Q: What does r²SCAN+rVV10 give for Cu1 Ti3 (No. 123)?
A: The energy of formation is -0.06 eV per atom.

Q: What does optB88-vdW give for Ga5AlP4As2 (Cm) (remark: doubtful: it includes the strain energy of another functional's geometry)?
A: The energy of formation is -0.43 eV per atom.

Task: estimate the GAM result for Hf4FeSi (P4/mcc) (remark: doubtful: it includes the strain energy of another functional's geometry).
Answer: energy of formation -0.37 eV per atom

Task: estimate the r²SCAN+SOC result for ordered Hf₀.₈Zr₀.₂C (No. 139) (remark: doubtful: it includes the strain energy of another functional's geometry).
Answer: energy of formation -1.12 eV per atom

Task: estimate the PET-OMat-S (machine-learned potential) result for Al4 Cd1 Ir4 Mg3 Rh4 (No. 215).
Answer: energy of formation -0.66 eV per atom

Q: What does LDA give for an isolated sheet of monoclinic VTe₂ (No. 12) (1-layer) (remark: doubtful: it includes the strain energy of another functional's geometry)?
A: The energy of formation is -0.15 eV per atom.

Task: estimate the r²SCAN result for Se3 Sr1 Zr1 (No. 62).
Answer: energy of formation -1.89 eV per atom

Task: estimate the SevenNet-0 (machine-learned potential) result for As1 Cd2 P3 Sn2 (No. 42).
Answer: energy of formation -0.12 eV per atom

Q: What does OFR2 give for Au1 Sb1 Sn1 (No. 61) (remark: doubtful: it includes the strain energy of another functional's geometry)?
A: The energy of formation is -0.14 eV per atom.

Task: estimate the PBEsol result for Li3 P1 S4 (No. 121).
Answer: energy of formation -0.95 eV per atom

Task: estimate the HSE06 result for As1 Bi1 P1 Sn4 (No. 11) (remark: doubtful: it includes the strain energy of another functional's geometry).
Answer: energy of formation 0.08 eV per atom

Task: estimate the MACE-MPA-0 (machine-learned potential) result for Ag1 Cs1 O1 (No. 139).
Answer: energy of formation -0.87 eV per atom